DFT results

At the HSE level, InBr2 (Pnna) shows a theoretical least direct gap of 2.80 eV and a theoretical band gap with spin-orbit coupling of 2.80 eV.

According to HSE, AlInCdCl₆ (P312, no. 149) has a theoretical least direct gap of 4.24 eV and a theoretical band gap with spin-orbit coupling of 4.05 eV.